At the r²SCAN+rVV10 level, the reaction Mg(C5H5)2(g) → MgC5H5* + C5H5* (dissociative adsorption; MgC5H5 goes to the Ga atom and C5H5 to the P atom) at two top atoms that face each other across a trough (bare Ga and bare P) on clean GaP(110) surface (slab model with a 1.25 nm² lateral cell) (remark: the saddle covers only part of the step) shows a ΔZPE‡ (transition state minus adsorbed state) of -0.01 eV and a difference in zero-point energy between the transition state and the separated reactants of -0.01 eV. According to r²SCAN, the (Sr_Hf + Sr_Hf) complex in o-HfO2 in Pca2_1 (lowest-energy structure taken separately for each charge) (remark: not checked against measurements) has a lowest principal value of the defect elastic dipole, q = -2, Fermi energy at the valence-band maximum (expansion positive) of 29.9 eV, a P2 (principal elastic dipole components ordered P1 ≤ P2 ≤ P3, positive = expansive), q = -2, EF = E_VBM of 43.0 eV and a largest principal value of the elastic dipole tensor in charge state -2 with the Fermi level at the VBM (positive for lattice expansion) of 52.6 eV. At the PBEsol ΔSCF on r²SCAN+rVV10 geometries level, a Cl atom (in Cl2Ge; bonded to Ge; one of 2 alike) of the adsorbed product of the step O-H* + O-GeCl3* → (O)2GeCl2* + HCl (earlier: GeCl4 binds at O-H and loses Cl as HCl) on amorphous SiO2 with 4.1 OH groups/nm² (θ = 0.69 nm⁻²) (remark: not checked against measurements; one small patch, and a learned potential made the glass; the surface is metastable, as it has a lower form; the product may have lower forms) shows a Cl 2p3/2 XPS chemical shift referenced to the Cl atom bonded to Ge in the free GeCl4 molecule of -0.73 eV. At the HSE06 level, Sc on Si's site next to interstitial F in 4H-SiC in P63mc (4H polytype, charge +1, spin 1/2, on the quasi-cubic site of Si, about Cs symmetry, nucleus: F with 1 C at 1.45 Å and 1 Sc at 1.88 Å, part of the defect, 2.48 Å from the atom with the most spin) (remark: in a test radical the isotropic part was over 25% off the all-electron value) shows a smallest-magnitude principal value of the ¹⁹F hyperfine tensor of 68.7 MHz, a principal value of A(¹⁹F) with the second-largest magnitude of 73.5 MHz, a principal value of A(¹⁹F) with the largest magnitude of 142 MHz and a core spin-polarization component of the ¹⁹F isotropic HFCC of -13.8 MHz. According to RPBE ΔSCF on r²SCAN+rVV10 geometries, a surface Ti atom (bonded to 8 Si, and to F of the adsorbate; level with the adsorbate-free surface's top heavy atom) beside intact adsorbed CH3F on clean (001)-oriented C54 TiSi2 surface (θ = 0.64 nm⁻²) (remark: its lab check passed, but had no case like this; the thin slab distorts; the surface is metastable, as it has a lower form) has an EB(Ti 2p3/2) − EB(substrate Ti 2p3/2) of 0.58 eV. According to r²SCAN, ZrAl3 in I4/mmm (D023 structure, in tension along [110], other stresses relaxed) has a volumetric strain at a tensile strain of 15% of 9.5 %, a volumetric strain at a tensile strain of 17.5% of 10.7 % and a volumetric strain at a tensile strain of 20% of 11.6 %. At the TASK level, V_Si near the Al2O3/4H-SiC(0001) interface (5.9 Å into 4H-SiC from interface 1 (Si face, (0001), 4H-SiC/Al2O3), site bonded to 4 C) (remark: one site in one model; a metastable level in HSE06; the defect moves or rebonds away from this site; the same calculation in HSE06 missed its lab check) shows a (+1/-1) charge transition level above the VBM of 4H-SiC of 1.40 eV. According to HSE06, a substitutional vanadium impurity at the aluminum site in wurtzite AlN in P6_3mc (charge +1, spin 1/2, about Cs symmetry, nucleus: V with 4 N at 1.87 to 1.91 Å, part of the defect and with the most spin) (remark: transition-metal guests' couplings missed their lab check; sensitive to the k-mesh; the orbital term is left out, and may be large) has an A(⁵¹V) principal value (smallest in magnitude) of 16.8 MHz, a ⁵¹V principal hyperfine parameter Aii of intermediate magnitude of 17.5 MHz, a principal ⁵¹V hyperfine coupling constant of largest magnitude of -289 MHz and a core-electron contribution to the ⁵¹V Fermi contact coupling of -239 MHz. According to LAK on r²SCAN geometries, MgZnO2 (Pmc21) with 12.5% of the Mg sites occupied by Sn (2.6×10²¹ cm⁻³) (periodically doped ordered alloy, neutral impurities, r2SCAN cell parameters from before doping, excluding SOC) (remark: not checked against measurements; the host is distorted throughout the cell) has a calculated lowest in-gap impurity band centre, E − E_VBM of 0.15 eV, a calculated minimum energy of the lowest impurity band in the band gap, measured from the valence band maximum of 0.06 eV, a calculated upper edge of the lowest impurity band in the forbidden gap relative to the valence-band top of 0.24 eV, a fractional occupation of the lowest impurity band within the gap of 100 %, a Sn contribution to the lowest impurity band within the band gap of 0.0 % and a share of the lowest impurity band in the gap residing on Sn's neighboring atoms of 22 %. At the r²SCAN level, He bound to the Si vacancy in CoSi in P2_13 (remark: not checked against measurements) shows a log10 of the vacancy concentration per host atom required to trap 50% of the He at 100 °C of -53.9, a log10 of the vacancy concentration per host atom required to trap 50% of the He at 400 °C of -29.8 and a log10 of the vacancy concentration per host atom required to trap 50% of the He at 800 °C of -18.6. At the r²SCAN level, a Zn atom (bonded to 5 O; 3.95 Å from the defect) at an O vacancy holding one H (charge -1; as H on metal; the missing O was bonded to 1 In and 3 Zn; nearest metals Zn at 1.9 Å, Zn at 2.0 Å, Zn at 2.1 Å, In at 2.6 Å and Zn at 3.1 Å) in amorphous In-Zn mixed oxide with a molar In-to-Zn ratio of 1:5 (remark: such values missed their lab check; a learned potential made the glass; metals trap two of the electrons, and in HSE06 such forms are almost never as stable as charge +1) shows a ⁶⁷Zn quadrupolar coupling constant C_Q of 18.9 MHz and an asymmetry parameter η of the electric field gradient tensor of 0.70. At the r²SCAN ΔSCF level, the (C_P + H_i) complex in zinc blende InP in F-43m (charge 0, atom: C with 1 H at 1.11 Å and 3 In at 2.22 Å, part of the defect) (remark: such values missed their lab check; one k-point can split like atoms by about 0.3 eV) shows a ΔEB(C 1s) relative to C_P (q = -1) of 0.43 eV, an initial-state component of the C 1s XPS chemical shift, referenced to carbon substituting for phosphorus in the -1 charge state of 0.12 eV and a final-state component of the C 1s CLS (vs. C_P with q = -1) of 0.31 eV. At the r²SCAN+rVV10 level, a 6-atom platinum nucleus on the clean NiAl(110) surface (lowest-energy structure found, unreacted with the surface) (remark: this method missed its lab check; a larger cell may hold a lower, longer shape; rests on an intact structure that is metastable against reacting with the surface) shows a single-atom removal energy, referenced to an isolated adatom on the surface of 0.34 eV. At the rev-vdW-DF2 level, the reaction TaI5* → TaI4* + I* on Al-terminated Al3Ta(110) precovered with 5.0 C2H5 per nm² (slab area 1.4 × 10⁻¹⁴ cm² per cell) (remark: this method missed its lab check on clean surfaces' barriers; the layer rearranges into a higher form than its reference, and a lower one may exist; it binds differently on the clean surface) shows a difference in gas-referenced transition-state energy between the covered and clean surfaces (covered − clean) of 2.29 eV. According to RPBE, a single Mn adatom on Hf(0001) (remark: the same calculation in r2SCAN+rVV10 missed its lab check on barriers; the adatom is metastable, as it's lower once it enters or rearranges the surface; the slab's magnetism may be an artefact) has a lowest hopping diffusion barrier of 0.079 eV. At the HISS + transition-state theory with r²SCAN prefactors level, molecular N2 trapped interstitially in an amorphous In/Ga/Zn oxide, In:Ga:Zn = 1:3:2 (averaged over sites neighbouring voids) (remark: a learned potential made the glass; not checked against measurements; a lower hop is often missed; one hop doesn't show how mobile it is) shows a log10 k for the minimum-barrier hop of N2 to a new site (k in s⁻¹), q = 0, at 100 °C of -14.7, a log10 k for the minimum-barrier hop of N2 to a new site (k in s⁻¹), q = 0, at 250 °C of -6.8 and a log10 k for the minimum-barrier hop of N2 to a new site (k in s⁻¹), q = 0, at 400 °C of -2.5. At the RPBE level, an ordered alloy with Ti on 1 of 16 W sites in W in Im-3m (neutral W15Ti cell of symmetry Pm-3m, in tension along [100], other stresses relaxed) shows a tensile Cauchy stress σ at a strain of 1% of 3.79 GPa, a tensile Cauchy stress σ at a strain of 2.5% of 9.01 GPa, a tensile Cauchy stress σ at a strain of 5% of 16.1 GPa, a tensile Cauchy stress σ at a strain of 7.5% of 21.4 GPa, a tensile Cauchy stress σ at a strain of 10% of 25.0 GPa and a tensile Cauchy stress σ at a strain of 12.5% of 27.4 GPa. At the HSE06 level, O on N's site with added H near the interface of Al2SiO5 on GaN(0001) (4.1 Å into the GaN from interface 1, the Ga face, (0001), of GaN against Al2SiO5) (remark: one site in one model; this method missed its lab check) shows an A_iso(69Ga) of the atom with the highest spin population, q = +1 of 2968.5 MHz. At the HSE06 level, Pb_In in Al3InP4 in P-43m (atomically ordered alloy) (remark: a lower state may be missing; this method missed its lab check on levels) shows an emission linewidth at 300 K for hole capture by the 0 charge state of 0.28 eV. According to PW6B95-D3(BJ)//ωB97X-D3(BJ), the exchange reaction Al(C2H5)3(g) + SiCl(CH3)3(g) → Al(C2H5)2Cl(g) + Si(CH2CH3)(CH3)3(g) (remark: not checked against measurements) has a molar reaction enthalpy ΔrH at T = 298 K of -67.4 kJ/mol. According to LAK on r²SCAN geometries, an O atom (neighbours Ga at 1.87 Å (which has 4 O), Zn at 2.00 Å (4 O), In at 2.04 Å (4 O); 2.48 Å from the defect) at an O vacancy (charge +2; the missing O was bonded to 1 In, 1 Ga and 1 Zn; nearest metals In at 2.2 Å, Ga at 2.3 Å, Zn at 2.4 Å, Zn at 3.2 Å and Zn at 3.3 Å) in amorphous In-Ga-Zn oxide (In:Ga:Zn = 1:1:2) (remark: such values missed their lab check; a learned potential made the glass) has a ¹⁷O quadrupole coupling constant (C_Q) of 5.43 MHz and an asymmetry parameter η of the electric field gradient tensor of 0.73. At the B3LYP-D4/C-PCM level, the aqueous cleavage of the Si-O bond of Si(OSi(OH)3)F2-OSi(OH)3 (a cluster model of SiO2) by HF2⁻ (3 additional explicit water molecules, 1 M etchant, associative mechanism) (remark: this method missed its lab check) shows a free-energy increase ΔG at 25 °C between the two states identified by ωB97M-V as setting the barrier of 27.7 kJ/mol. According to rev-vdW-DF2 on r²SCAN+rVV10 geometries, the reaction Ge-Se + NH3 → Ge-NH2 + H-Se of one molecule with one Ge-Se bond in amorphous phase of GeSe2 (averaged over 3 representative bonds) (remark: barely checked against measurements; a learned potential made the glass; probably about 0.2 eV too low, to judge by coupled cluster on molecules; a higher saddle may lie on the way; at some sites a higher saddle may lie on the way) has a ΔE‡ (relative to the separated gas molecule and glass) of 1.15 eV and a ΔE‡ relative to the molecule's lowest minimum beside the bond of 1.24 eV. According to PBEsol, gallium as a solute on the (100) face of Cu in Fm-3m (on unreconstructed stepped (9 -1 1) with 11.4 Å terraces and step edges parallel to [011], one Ga every 7.6 Å along the step direction) (remark: the same calculation in r2SCAN+rVV10 missed its lab check) has an E_terrace − E_step (total energies at the most stable site of each kind, positive if the step is preferred) of 0.06 eV, a change in step energy per unit length on moving Ga from the terrace to the step of -8 meV/Å, a log10 enrichment factor of the preferred step site over the preferred terrace site from dilute-limit Boltzmann statistics at 25 °C of 1.1, a log10 enrichment factor of the preferred step site over the preferred terrace site from dilute-limit Boltzmann statistics at 200 °C of 0.7 and a log10 enrichment factor of the preferred step site over the preferred terrace site from dilute-limit Boltzmann statistics at 400 °C of 0.5. According to LAK on r²SCAN geometries, an O atom (bonded to 2 Ga and 1 Zn; 3.53 Å from the defect) at interstitial H (charge +1; as a hydroxyl; nearest metals Ga at 2.4 Å, Zn at 2.6 Å, Ga at 3.2 Å, Zn at 3.4 Å and Zn at 3.6 Å) in amorphous Ga-Zn oxide (Ga:Zn = 1:1) (remark: such values missed their lab check; a learned potential made the glass; includes a lasting rearrangement of the glass) has a ¹⁷O quadrupole coupling constant (C_Q) of 3.97 MHz. According to LAK ΔSCF on r²SCAN geometries, an O atom (bonded to 4 Hf at 2.08 to 2.30 Å; 3.8 Å from the defect's centre; 4.1 Å into the monoclinic HfO2(010) from the electrode's outer plane) at interstitial N (1.2 Å outside the electrode's outer plane) in a stack of Pt(111)/m-HfO2(010)/Pt(111) MIM stack (remark: atoms' shifts narrowly missed their lab check; one small model of the interface; the shift's zero is unsure by a few tenths of an eV) has an O 1s binding energy shift referenced to the average in defect-free monoclinic HfO2(010) at 3–5.5 Å from the metal of 0.17 eV. According to r²SCAN, N on O's site in rutile SnO2 in P42/mnm (net spin 1 μB at charge 0 and 0 μB at charge -1) has a ΔQ in the one-dimensional configuration coordinate diagram (0/-1) of 2.34 amu^½ Å and a maximum displacement of any atom between the q = 0 and q = -1 geometries of 0.12 Å. At the TASK on r²SCAN geometries level, F-43m AlAs containing 6.8×10²⁰ cm⁻³ of C_As defects (3.12% of As sites) (periodically repeated neutral dopants, lattice constants fixed at the undoped r2SCAN values, no SOC) (remark: not checked against measurements) shows an E_VBM − EF of the pure host at equal hole concentration with a homogeneous compensating background charge of 0.144 eV. According to B3LYP-D4/C-PCM, the second transition state in the aqueous oxidation of the Si-C bond of Si(OSiH3)2(OH)-CH3 (a cluster model of a low-k organosilicate) by HO2⁻ (3 further explicit waters, etchant at 1 mol/L, multistep oxidation; at this point: C-O forms, Si-C breaks, O-O breaks and H transfer) has a Si-C bond distance (bond to the leaving group) of 2.084 Å and an imaginary frequency magnitude of 551 cm-1. According to PBE0-D3(BJ)//ωB97X-D3(BJ), the gas-phase dissociative electron attachment e⁻ + Cu(acac)(py) → Cu(acac)⁻ + pyridine (acac: acetylacetonato, py: pyridine) (remark: not checked against measurements) has a 0 K thermochemical threshold energy of 0.95 eV. According to r²SCAN+rVV10, one Ca atom on suspended single-layer 1H-MoTe2 with one O substituting for Te on the upper side (adsorption from the upper side, relaxed) has a Bader charge on the Ca atom of 1.50 e, a Hirshfeld spin moment of Ca of 0.00 μB, a net spin magnetization of 0.0 μB, a d_min(Ca–O) of 2.07 Å, a d_min(Ca–Te) of 3.09 Å and a d_min(Ca–Mo) of 3.32 Å. At the harmonic transition-state theory on r²SCAN+rVV10//rev-vdW-DF2 level, the reaction Rh(Me-amd)(CO)2* → Rh(CH3NC(CH3)NCH2)(CO)2* + H* on Rh(111) (Me-amd: N,N'-dimethylacetamidinate) (remark: the same calculation in rev-vdW-DF2 missed its lab check on barriers; a ligand is bound by another atom than usual; the slab's lower magnetic state isn't used) shows a log10(kf/s⁻¹) at 200 °C of 6.7, a log10(kf/s⁻¹) at 300 °C of 8.0 and a log10(kf/s⁻¹) at 400 °C of 8.9.